| Crystal | Symmetry | System | Theory | Remark | Result |
|---|---|---|---|---|---|
| reaction Ir(hfac)* + O* → Ir* + CF3C(O)2CHC(CF3)O* on Ir(211) | - | hfac: hexafluoroacetylacetonate | rev-vdW-DF2 | the barrier may be too low, as DFT didn't follow the whole path; a much lower path may exist | Ir-O separation at the saddle point for the dissociating bond 2.87 Å; transition-state C–O distance for the bond being formed 1.75 Å; ν‡ (magnitude of the imaginary frequency, fixed slab) 247 cm⁻¹; net adsorbate charge at the transition state from Bader analysis -1.58 e; E$_{ZPE}$(TS) − E$_{ZPE}$(IS) -0.03 eV |
| AbA-BcB-CaC-AcA stacked WS$_2$ homostructure of 4 layers | - | site letters run upward through the stack, cations lowercase and anions uppercase | rev-vdW-DF2 with spin-orbit coupling | not checked against measurements | difference in mean electrostatic potential at the atomic sites (layer 2 minus layer 1, counted from the bottom) -51.7 mV; difference in mean electrostatic potential at the atomic sites (layer 3 minus layer 2, counted from the bottom) -60.9 mV; difference in mean electrostatic potential at the atomic sites (layer 4 minus layer 3, counted from the bottom) -9.1 mV |
| wurtzite AlN with a Sc cation site fraction of 41.7% and every dopant column along c fully occupied | - | fully relaxed Al$_{28}$Sc$_{20}$N$_{48}$ supercell, single-domain | r2SCAN+rVV10 | - | clamped-ion contribution to the piezoelectric constant e33 -0.45 C/m²; ion-relaxation contribution to e33 3.43 C/m²; clamped-ion C33 342 GPa |
| Al$_3$Zr$_4$ | P6/mmm | - | r2SCAN+rVV10//rev-vdW-DF2 | - | enthalpy of formation at 298 K (harmonic approximation) -0.525 eV/atom |
| H atom loss from gaseous SnH$_3$Cl to form SnH$_2$Cl | - | - | B2GP-PLYP-D3(BJ)//ωB97X-D3(BJ) | not checked against measurements | bond strength (BDE, 0 K) 3.07 eV |
| Si | - | zirconium in an interstitial position ($\mathrm{Zr_{i}}$), charge 0, spin 1, about C3v symmetry, nucleus: Si with 4 Si at 2.33 to 2.35 Å, 4.54 Å from the atom with the most spin, mean of 6 alike | HSE06 hybrid DFT | the ground state is unsure; not fully relaxed; the isotropic part lacks core polarization | isotropic hyperfine constant a(²⁹Si) -9.01 MHz; ²⁹Si anisotropic hyperfine parameter b (with A∥ = a + 2b) -0.14 MHz |
| vanadium on W's site beside O on Se's site in free-standing monolayer 2H-WSe2 | - | - | HSE06 hybrid DFT | not checked against measurements | binding energy E$_b$ (positive if bound) for neutral defects 0.18 eV |
| slab model of the orthorhombic Pca21 Hf$_{0.5}$Zr$_{0.5}$O$_2$ (111) surface (free-standing, 8 cation layers) | - | polar c axis, layer-by-layer Hf/Zr ordering, coverage of 4 H$_2$O on each face with 1 H⁺ relocated from the positive to the negative face, both per 45 Å² | r2SCAN+rVV10 | not checked against measurements; some molecules are loosely bound and turn easily; sensitive to the arrangement of H; the k-mesh can miss a band edge | ionization potential of the positively poled surface 6.31 eV; ionisation energy I of the surface with negative bound charge 5.05 eV; EA of the positively polarized surface 1.94 eV; E$_{vac}$ − E$_{CBM}$ at the negative polar face 0.68 eV; theoretical band-gap energy (counting any surface states) 4.37 eV |
| the gas-phase dissociation IF7 → IF6 + F | - | - | B2GP-PLYP-D3(BJ)//ωB97X-D3(BJ) | not checked against measurements | bond strength (BDE, 0 K) 1.40 eV |
| Ru(0001) whose terrace holds 8.9 F atoms per nm² | - | etch step *RuF4 + *F → RuF5(g) (the Ru is an adatom, and takes F from the terrace), surface area of 1.01 nm² per cell | RPBE//r2SCAN+rVV10 | not checked against measurements | ΔE to the adsorbed final state, prior to desorption -0.33 eV |
| SiH$_2$N(C(CH$_3$)(NCH$_3$))(CH$_3$)* → SiHN(C(CH$_3$)(NCH$_3$))(CH$_3$)* + H* on the Ru/Si-terminated (110) surface of CsCl-type RuSi | - | - | rev-vdW-DF2 | this method missed its lab check | activation barrier relative to the adsorbed reactant 0.44 eV |
| bare Mo(110) slab | - | TaCl5 adsorbed on a full inhibitor layer of (dimethylamino)trimethylsilane (bound by SiMe3(NMe2) → SiC5H14N* + ½ H2; 2.0 per nm²), in-plane cell area 1.54 nm², pressure of the gas 10 Pa | transition-state theory on rev-vdW-DF2//r2SCAN+rVV10 | not checked against measurements; with estimated vibrations | base-10 logarithm of the equilibrium fractional coverage of the intact adsorbate at 400 °C, without reactions -8.7 |
| polar orthorhombic (Pca21) HfO2 with Ca on 3.12% of the cation sites and compensating vacancies on 1.56% of the O sites | - | (111) film at -1% biaxial strain, one quasi-random Hf31CaO63 cell, uniform polarization reversal with oxygen crossing the cation planes, through Pbcm | r2SCAN+rVV10 | this method missed its lab check; real films switch at far lower fields | intrinsic coercive field from the maximum slope of the switching path, forward 19.7 MV/cm; intrinsic E$_c$ from the steepest slope of the path (backward) 18.7 MV/cm |
| crystalline Si$_3$Ge (P-4m2) with 2.5×10²⁰ cm⁻³ of In impurities at 0.694% Si-site occupancy | - | ordered alloy, periodic array of neutral dopants, site beside 2 Si and 2 Ge, at the undoped r2SCAN lattice, site symmetry mm2, no spin-orbit coupling | TASK on r2SCAN geometries | the same calculation in HSE06 missed its lab check; another form is close in energy, and other methods may prefer it | rigid-band optical mass of the undoped host at the same hole density 0.286 m_0; rigid-band unscreened plasma energy of the pristine host at equal hole density 1.10 eV |
| gaseous WCp2H | - | name: bis(cyclopentadienyl)hydridotungsten | PBE0-D3(BJ)//ωB97X-D3(BJ) | not checked against measurements | vertical IE 6.01 eV; adiabatic ionisation energy 5.89 eV; EA_vert 0.36 eV; AEA 0.54 eV; negative-ion vertical detachment energy 0.60 eV |
| HCl adsorbate on the Ni/Si-terminated NiSi(111) slab with a pre-existing Si adlayer of 2.6 atoms nm⁻² | - | in-plane cell area 1.16 nm² | r2SCAN+rVV10//rev-vdW-DF2 | the same calculation in rev-vdW-DF2 missed its lab check on clean surfaces | E$_{ads}$ (negative if bound) -0.25 eV; weakening of adsorption relative to the clean surface (positive if weaker) 0.04 eV |
| InGaZnO$_4$ with an amorphous structure | - | In atom (bonded to 6 O; 3.20 Å from the defect) at interstitial H (charge -1; as H on metal; nearest metals Ga at 1.6 Å, In at 2.5 Å, In at 2.8 Å, In at 3.1 Å and Ga at 3.2 Å) | r2SCAN meta-GGA | not checked against measurements; a learned potential made the glass; usually not the lowest form at this charge; without the cell's charged background, about 0.2 eV higher per unit of positive charge; with the core hole its sign may differ | ΔE$_B$(In 1s, initial state) with respect to the pristine-film In average -0.05 eV; initial-state indium 1s core-electron binding energy minus that of the same atom without the defect -0.08 eV |
| 2H-MoS$_2$ | P6$_3$/mmc | manganese in an interstitial position ($\mathrm{Mn_{i}}$) | r2SCAN+rVV10 | this charge state isn't settled | distance between Mn and its nearest neighbor S in the 0 charge state 2.14 Å |
| BPSG with an atomic ratio B:P:Si = 3:2:14 (modeled as Si$_{28}$B$_6$P$_4$O$_{75}$) | - | reaction P-O + NH3 → P-NH2 + H-O of one molecule with one P-O bond, minimum encountered when sampling such bonds | PBE0-D3(BJ) on r2SCAN+rVV10 geometries | barely checked against measurements; the glass is a bond-switching model; probably about 0.2 eV too low, to judge by coupled cluster on molecules | E(TS) − E(free molecule) − E(empty glass) 1.04 eV |
| the reaction 2 RuH2(PF3)4(g) + 6 SiH3Cl(g) → Ru2Si3(s) + 8 PF3(g) + 3 SiCl2(g) + 11 H2(g) | - | - | rev-vdW-DF2 | this method missed its lab check, putting depositions too far uphill | ΔE$_{elec}$ of reaction 4.59 eV; ΔG$_{rxn}$ (200 °C, each gas at 1 bar) -5.38 eV; ΔG$_{rxn}$ (300 °C, each gas at 1 bar) -7.24 eV; ΔG$_{rxn}$ (400 °C, each gas at 1 bar) -9.10 eV |
| fluorine-on-oxygen substitutional defect in amorphous indium-gallium-zinc oxide (In:Ga:Zn molar ratio of 5:1:3) | - | n-type limit (E$_F$ at the CBM), chemical potentials set by ½F$_2$ and ½O$_2$, original first shell of the O site: Zn at 2.10 Å, In at 2.10, 2.12 and 2.33 Å | HISS | a learned potential made the glass; not checked against measurements; one site in one model | energy required to form the defect in charge state +1 -0.75 eV |
| α-cristobalite SiO$_2$ (101) with silanol number α$_{OH}$ = 4.9 nm⁻² (single silanols) | - | surface O atom (bonded to Si, and to Si of the adsorbate; 0.4 Å below the adsorbate-free surface's top heavy atom) beside the adsorbed product of the step O-Si(OEt)3* + H2O → O-Si(OH)(OEt)2* + EtOH (earlier: Si(OEt)4 binds at O-H and loses OEt as EtOH), adsorption density 0.61 nm⁻² | PBEsol ΔSCF on r2SCAN+rVV10 geometries | its lab check passed, but had no case like this; the product may have lower forms | oxygen 1s ionisation energy referred to the adsorbate-free surface's vacuum level after calibration against a single measured line 538.07 eV; O 1s core-level shift with respect to the substrate line 0.12 eV |
| clean InN(0001)-2×2 with In adatoms | - | reaction SiH4(g) → SiH3* + H* (dissociative adsorption; SiH3 goes to the In adatom and H to the In rest atom) at an adatom and the nearest rest atom (bare In and bare In), 1.30 nm² cell | r2SCAN+rVV10 | other bonds change too | Bader charge of the reacting Si atom at the transition state 1.72 e; Bader charge of the reacting H atom at the transition state -0.42 e |
| fluorinated monoclinic ZrO2(001), with 7.5 bridging F per nm², after adsorbing 7.5 HF per nm² | - | reaction HF(g) → HF(surface, split or whole), 1.07 nm² cell | RPBE//r2SCAN+rVV10 | not checked against measurements; a rebuilt layer, which a real surface needn't reach | average ΔE of reaction over the coverage range from zero to the present coverage -0.71 eV; average reaction energy from 5.6 per nm² to this coverage -0.63 eV |
| hydroxylated monoclinic HfO2(-111), with 2.3 terminal OH and 2.3 bridging OH per nm² | - | band of the symmetric C-O stretch of O bonded to C and Hf (mixed with the C-C stretch of C bonded to C and two O; skeletal bend at C bonded to C and two O; one mode per cell) at the reacting site after the step OH* + CF3COOH → O2CCF3* + H2O, 1.3 nm² cell | rev-vdW-DF2 | the product may have lower forms | mean internuclear distance r of the bonds taking part in the stretch 1.267 Å |
| monoclinic Ga$_2$O$_3$ | - | chromium dopant on a gallium site ($\mathrm{Cr_{Ga}}$), Ga site in a shell of 4 O, mean radius 1.84 Å, charge states +3 and +2 with net moments of 0 μB and 1 μB respectively | r2SCAN meta-GGA | one charge would lose its carrier to a band; this method missed its lab check | ε(3+/2+) − E$_v$ -0.05 eV; E$_c$ − ε(3+/2+) 3.07 eV |
| amorphous In-Ga oxide (In:Ga = 3:1) | - | In atom (bonded to 6 O; 3.60 Å from the defect) at an O vacancy holding two H (charge 0; as two H on metals; the missing O was bonded to 3 In; nearest metals In at 1.9 Å, In at 2.1 Å, In at 2.1 Å, In at 3.7 Å and In at 3.7 Å) | LAK on r2SCAN geometries | such values missed their lab check, which had only other elements; a learned potential made the glass | QCC C_Q for In-115 156 MHz |
| zinc-blende GeSi | - | gold dopant on a germanium site ($\mathrm{Au_{Ge}}$), ordered model, q = -1, n$_{def}$ = 1×10²⁰ cm⁻³, without phonon-carrier scattering | r2SCAN + T-matrix and Boltzmann transport | this method missed its lab check on dopants that give free carriers; rough, as its electronic state depends on the k-points; the real, disordered material conducts heat much less well; sensitive to a small gap between the defect's levels | LTC at 300 K with the defect modelled solely by its mass difference ΔM 46.1 W m-1 K-1; phonon thermal conductivity at 300 K with defect-induced force-constant changes but no mass difference 32.8 W m-1 K-1 |
| gas-phase reaction Ti(C5Me5)F3 → Ti(C5Me5)F2 + F | - | - | a collision-limit estimate on r2SCAN-D4//PBE0-D3(BJ) | not checked against measurements | upper bound on log10(k∞/s⁻¹) at 200 °C -44.8; upper bound on log10(k∞/s⁻¹) at 300 °C -34.0; upper bound on log10(k∞/s⁻¹) at 400 °C -26.4 |
| polar tetragonal (P4mm) BaTiO$_3$(001) slab between the (001) faces of two short-circuited platinum electrodes | - | 17 cation planes thick, ending in BaO, fcc Pt strained to fit the film, abrupt single-domain model, planes counted from the interface that the polarization points away from | r2SCAN+rVV10 | not checked against measurements | out-of-plane component of the cation–anion relative polar displacement for cation layer 7 0.15 Å; out-of-plane component of the cation–anion relative polar displacement for cation layer 8 0.16 Å; out-of-plane component of the cation–anion relative polar displacement for cation layer 9 0.15 Å; out-of-plane component of the cation–anion relative polar displacement for cation layer 10 0.16 Å; out-of-plane component of the cation–anion relative polar displacement for cation layer 11 0.15 Å; out-of-plane component of the cation–anion relative polar displacement for cation layer 12 0.16 Å |
| Sn_Ga with added H near the a-HfO$_2$/a-InGa$_3$Zn$_2$O$_8$ interface | - | 1.4 Å deep in a-InGa$_3$Zn$_2$O$_8$, measured from interface 1 | TASK | one site in one model; shallow levels aren't counted; the passivant doesn't stay bonded at the defect; includes a wider rearrangement of the stack | stable charge state q for any E$_F$ in the a-InGa$_3$Zn$_2$O$_8$ gap 2 e |
| CH$_4$(ads) on clean Ti(0001) | - | molecular adsorbate, areal density 0.84 nm⁻² | r2SCAN+rVV10 | the slab's magnetism is unchecked; the slab's magnetism is probably much exaggerated | surface preparation energy (distortion to the adsorption geometry) 0.00 eV; deformation energy of the adsorbate 0.00 eV; interaction energy of the deformed adsorbate and surface -0.13 eV; E$_{ads}$,nl (nonlocal dispersion part of the adsorption energy) -0.09 eV; ZPE change on adsorption 0.00 eV; highest adsorbate harmonic frequency 3147 cm⁻¹ |